First-principles data

Within r²SCAN on r²SCAN+rVV10 geometries, a Cl atom (bonded to Mo; one of 2 alike) of intact adsorbed MoO2Cl2 on Si<sub>0.5</sub>Ge<sub>0.5</sub>(100) with OH and H coadsorbed at the Si and Ge sites, respectively, of every dimer, on alternate sides of the row (coverage 0.82 × 10¹⁴ cm⁻²) (remark: one random arrangement of the alloy; at best metastable, as a reacted form is lower; less sure, as electrons probably drifted into a level that the hole pulls down) is found to have a final-state partial charge on Cl from Bader analysis, including the charge of the core hole of 0.11 e and a number of electrons gained by the adsorbate on core-hole formation from Bader analysis, which overestimates the charge transfer of 0.31. Within r²SCAN+rVV10 on rescaled rev-vdW-DF2 geometries, atomic H on the Mo(110) surface (1.8 H atoms/nm², most stable site) (remark: the same calculation in rev-vdW-DF2 missed its lab check on pure metals) is found to have an E<sub>ad</sub> of H with μ_H = ½ E(H<sub>2</sub>) (gas-phase molecule, E<sub>ad</sub> < 0 exothermic) of -0.81 eV. the Ir monomer at an A step (square microfacet) on Ru(0001) was studied in transition-state theory on RPBE with PBEsol's prefactor (remark: the same calculation in r2SCAN+rVV10 missed its lab check on barriers), where its k<sub>hop</sub>,down per path (T = 25 °C) equals 0.048 s⁻¹, its k<sub>hop</sub>,down per path (T = 100 °C) equals 27 s⁻¹, its k<sub>hop</sub>,down per path (T = 250 °C) equals 38000 s⁻¹ and its k<sub>hop</sub>,down per path (T = 400 °C) equals 2.1e+06 s⁻¹. Within PBEsol ΔSCF on r²SCAN+rVV10 geometries, a C atom (bonded to 2 H, C and Ga, and to Hf of the surface) of intact adsorbed GaEt3 on clean monoclinic HfO<sub>2</sub>(-111) surface (coverage 0.76 × 10¹⁴ cm⁻²) (remark: its lab check passed, but had no case like this) is found to have a binding energy E<sub>b</sub> of the carbon 1s level with respect to the vacuum level of the surface without adsorbates (calibrated to one measured line) of 288.86 eV. Within DD-PBE0 on HSE06 geometries, the Ga<sub>In</sub> defect in bixbyite indium sesquioxide in Ia-3, #206 (charge +1, spin 1/2, on the In site with 6 O at a mean 2.18 Å, about C1 symmetry, nucleus: In with 6 O at 2.11 to 2.26 Å, 4.81 Å from the atom with the most spin) is found to have a ¹¹⁵In nuclear quadrupole coupling constant of -166 MHz and a ∫(ρ↑ − ρ↓) dV over the atom's Voronoi cell of 0.000 electrons. An In atom (bonded to 4 O at 2.02 to 2.09 Å) in low-density a-InGaZnO<sub>4</sub> (ρ = 4.75 g/cm³) (quenched, defect-free, sample ID 7) was studied in HSE06 on r²SCAN geometries (remark: such values missed their lab check, which had only other elements; a learned potential made the glass), where its ¹¹⁵In quadrupole coupling C_Q (eQV_zz/h) equals 387 MHz. An In atom (with a share of the trapped electrons; neighbours O at 2.06, 2.20, 2.25 and 2.38 Å; nearest metal In at 2.92 Å; 1.62 Å from the defect) at an O vacancy holding one H (charge -1; as H on metal; the missing O was bonded to 3 In and 1 Ga; nearest metals In at 1.6 Å, In at 1.7 Å, In at 2.5 Å, In at 3.3 Å and In at 3.4 Å) in amorphous In-Ga-Zn oxide (In:Ga:Zn = 4:1:1) was studied in r2SCAN meta-GGA (remark: a learned potential made the glass; it may ionize in a larger cell; metals trap two of the electrons, and in HSE06 such forms are almost never as stable as charge +1), where its gain ΔN<sub>s</sub> in sphere-integrated s-state occupation, referenced to the same atom in the defect-free system equals 0.07. Within DFT (PBEsol), the P<sub>i</sub> defect in AlN (aluminium nitride) (charge state -1) is found to have a minimum principal value of the onsite force-constant tensor Φ<sub>ii</sub> of the phosphorus atom of 4.9 eV/Å², a P self-force constant in the principal direction of intermediate stiffness of 27.4 eV/Å² and a largest eigenvalue of the on-site force-constant matrix of P of 35.1 eV/Å². the twin boundary on (41-51) in WC-type TaN was studied in RPBE (remark: not checked against measurements; a lower structure may exist), where its E<sub>GB</sub> equals 2.690 J/m². the gas-phase ion-pair formation e⁻ + TiCpBr → TiBr⁺ + Cp⁻ + e⁻ was studied in r²SCAN-D4//ωB97X-D3(BJ) (remark: not checked against measurements; an electronic state is unsure), where its thermochemical threshold at 0 K equals 9.81 eV. Within r²SCAN+rVV10//rev-vdW-DF2, the reaction CH3N(CH2)CH2C(CH2)O* + O* → CH2N(CH2)CH2C(CH2)O* + OH* on Cu(111) (remark: the same calculation in rev-vdW-DF2 missed its lab check) is found to have a transition-state energy relative to the separately adsorbed reactants of 0.92 eV. An O atom (bonded to C and Si) of intact adsorbed Si(nPr)(OMe)3 on dehydrated amorphous SiO<sub>2</sub> with strained, exposed Si sites and 1.4 free OH/nm² (coverage 0.69 × 10¹⁴ cm⁻²) was studied in r²SCAN ΔSCF on r²SCAN+rVV10 geometries (remark: not checked against measurements; one small patch, and a learned potential made the glass; the surface is metastable, as it has a lower form), where its core-level O 1s binding-energy shift (relative to O bonded to C and Si in gaseous Si(nPr)(OMe)3) equals 0.70 eV, its initial-state part of the O 1s shift (relative to O bonded to C and Si in gaseous Si(nPr)(OMe)3) equals 1.44 eV and its final-state (screening) part of the O 1s shift (relative to O bonded to C and Si in gaseous Si(nPr)(OMe)3) equals -0.74 eV. K2Cu5Te5 in Cmcm (r2SCAN structure, axes a < b < c) was studied in LAK + Boltzmann transport with a constant mean free path (remark: the same calculation in r2SCAN missed its lab check; without dispersion, so weakly bound layers or chains may lie too far apart; may not be converged; so anisotropic that a polycrystal's value can lie far from the mean; numerically unsure, as it hardly conducts in one direction), where its apparent carrier conc. n<sub>Hall</sub> at 295 K (from magnitude of avg. R<sub>H</sub>) equals 0.0526 ×10²² cm⁻³. Within ωB97M-V/SMD//B3LYP-D4 with 12 explicit outer waters, H⁺ release from aqueous [Fe(C<sub>4</sub>H<sub>4</sub>O<sub>6</sub>)(H<sub>2</sub>O)<sub>4</sub>]⁺ with elimination of H<sub>2</sub>O to form dissolved [Fe(C<sub>4</sub>H<sub>3</sub>O<sub>6</sub>)(H<sub>2</sub>O)<sub>3</sub>] (ligand, in any protonation state: L-tartrate) (remark: this method missed its lab check; the method's mean absolute error on like measurements is 1.6 log units) is found to have an acid dissociation constant (pKa) at 25 °C of 3.0 and a standard-state reaction Gibbs free energy (25 °C) of 17.4 kJ mol⁻¹. The reaction Si-O + NH3 → Si-NH2 + H-O of one molecule with one Si-O bond in phosphosilicate glass (PSG) with P:Si = 1:8 (Si<sub>32</sub>P<sub>4</sub>O<sub>74</sub> model) (site selected as typical, Si–O distance 1.62 Å, first shell of 4 O for the attacked Si and 2 Si for the leaving O, Si–O–Si = 131°) was studied in r²SCAN+rVV10 (remark: the glass is a bond-switching model), where its calculated E<sub>LUMO</sub> − E<sub>HOMO</sub> at Γ for the starting cell without the molecule equals 5.77 eV, its calculated Γ-point electronic gap of the cell in the initial state (molecule in place, not yet reacted) equals 4.57 eV, its calculated electronic gap of the cell at k = 0 in the transition state (TS) equals 4.82 eV and its calculated E<sub>g</sub>(Γ) of the product cell equals 5.30 eV. Within r2SCAN meta-GGA, an In atom (bonded to 4 O; to 5 O without the defect; 2.84 Å from the defect) at an O vacancy holding one H (charge +1; as H on metal; the missing O was bonded to 1 In, 1 Ga and 2 Zn; nearest metals Ga at 1.9 Å, Zn at 2.0 Å, Zn at 2.4 Å, In at 2.8 Å and Zn at 3.6 Å) in amorphous InGaZnO_x (In/Ga/Zn molar ratio 1/3/6) (remark: not checked against measurements; a learned potential made the glass; without the cell's charged background, about 0.2 eV higher per unit of positive charge; with the core hole its sign may differ) is found to have a ΔE<sub>B</sub>(In 1s, initial state) with respect to the pristine-film In average of 0.49 eV and an initial-state In 1s core-level binding energy shift relative to the same atom in the defect-free structure of 0.21 eV.